DFT results

Calculations on a 4-layer-thick MoS2 sheet with the atomic-plane sequence AbA BaB AcA CaC (site letters run upward through the stack, cations lowercase and anions uppercase) with rev-vdW-DF2 (remark: not checked against measurements) yield a lattice constant (fixed at the lone layer's) of 3.163 Å, an interlayer binding energy (per interface) of 22.73 meV/Å², an electrostatic potential step (vacuum above minus below) of -63.1 mV and an out-of-plane 2D polarization (positive upward) of -0.559 pC/m.

With optB86b-vdW, we obtain for a 5-layer stack of WS2 in AbA BcB CbC BcB AbA stacking (sites lettered from the bottom, anions in capitals) (remark: not checked against measurements) a lattice constant (fixed at the lone layer's) of 3.168 Å, an interlayer binding energy (per interface) of 25.26 meV/Å², an electrostatic potential step (vacuum above minus below) of 0.0 mV and an out-of-plane 2D polarization (positive upward) of 0.000 pC/m.